- CsSr$_2$SbO$_5$ in Immm: r2SCAN meta-GGA volume 16.6 Å^3/atom
- PbSi$_3$C$_2$Ge$_2$ in Fmm2: HSE06 hybrid DFT computed VBM–CBM gap 0.00 eV
- Ni5Zn2As in I4/mmm, (100) surface, 3.6 Å film: GGA-PBEsol surface formation energy 1.87 J/m²
- Cs$_2$RbScF$_6$ in Fm$\bar{3}$m, (110) surface plane, thickness t = 13.2 Å: r2SCAN meta-GGA surface formation energy 0.30 J/m²
- Sr$_2$Ti$_2$Bi$_2$OF$_2$ in I4/mmm, (100) surface plane, thickness t = 6.1 Å: r2SCAN+SOC electron work function 2.82 eV
- BaSrCd$_4$ in F$\bar{4}$3m: PET-OMAD-S (machine-learned potential) volume 27.8 Å^3/atom
- Ir$_2$ZnAl in Fm$\bar{3}$m, (110) surface plane, thickness t = 12.7 Å: DFT-LDA computed VBM–CBM gap 0.00 eV
- Cu$_3$Ni$_3$Sn$_2$ in Pm: MACE-MPA-0 (machine-learned potential) polycrystalline shear modulus in the Voigt-Reuss-Hill approximation 45.45 GPa, Young's modulus E in the Hill approximation 122.7 GPa, frequency of the highest optical mode at Γ in the computed cell 213.2 cm-1, ΔE$_{mix}$ vs. Pmmn Cu$_3$Sn and Pmmn Ni$_3$Sn -7.879 meV per atom, Poisson's ratio (Voigt–Reuss–Hill average) 0.349, longitudinal wave velocity of the polycrystalline aggregate 4.604 km s⁻¹
- Ti$_2$WCr$_3$ in P4/mmm: rev-vdW-DF2 electronic DOS in a window of about ±0.4 eV centered on the Fermi energy 1.316 states/eV per atom, spin polarization near E$_F$ -16.43 %, largest atomic spin magnetic moment 1.318 μB
- B2 PdAl in Pm$\bar{3}$m, Au substituting for Pd (Au$_{Pd}$), 1 of 16 replaced: r2SCAN+rVV10 electronic DOS in a window of about ±0.4 eV centered on the Fermi energy 0.313 states/eV per atom
- Cs$_4$Pb$_3$GeSb$_4$ in Cm: HSE06 hybrid DFT volume 41.8 Å^3/atom
- CaH2O2 in P-3m1, neutral O interstitial, 45-atom cell, from the pure elements: r2SCAN+D3(BJ) E$_f$ 1.13 eV
- delafossite LaCuO$_2$ in R$\bar{3}$m, Na substituting for La (Na$_{La}$), 1 of 8 replaced: GGA-PBEsol M$_{tot}$ per cell 1.996 μB, largest atomic spin magnetic moment 0.157 μB
- AgS$_2$ in P2/c, neutral Li at an interstitial site (Li$_{i}$), sulfur-rich, 24 atoms/cell: DFT-LDA (remark: doubtful: it includes the strain energy of another functional's geometry) E$_f$ -1.93 eV
- Sc$_3$ZnGa$_2$ in P4/mmm, neutral Ga vacancy (V$_{Ga}$), 24-atom supercell, referenced to the pure elements: MS-B86bl (remark: doubtful: it includes the strain energy of another functional's geometry) E$_f$ 1.54 eV
- Cs$_2$NiPo$_2$ in Immm, (010) surface plane, thickness t = 8.4 Å: vdW-DF-C09 ionization energy 2.73 eV